Computed values

r²SCAN predicts that NaCuScCl5 (space group #15) has an average atomic basin volume of sodium from Bader analysis of 11.0 Å3, an average atomic basin volume of copper from Bader analysis of 14.4 Å3, an average atomic basin volume of scandium from Bader analysis of 9.8 Å3 and an average atomic basin volume of chlorine from Bader analysis of 31.4 Å3. r2SCAN+U+rVV10 gives cesium copper trichloride (CsCuCl3) (space group #178) an average atomic basin volume of cesium from Bader analysis of 36.1 Å3, an average atomic basin volume of copper from Bader analysis of 10.5 Å3 and an average atomic basin volume of chlorine from Bader analysis of 28.5 Å3.